First-principles data

| Formula | Space group | Functional | Remark | Energy of mixing from Pt2Ni3 and Pd2Ni3 in the Pm structure [meV/atom] |
|---|---|---|---|---|
| Pd3PtNi6 | Pm | HSE06 | doubtful: it includes the strain energy of another functional's geometry | 2.701 |
| PdPt3Ni6 | Pm | HSE06 | doubtful: it includes the strain energy of another functional's geometry | -7.423 |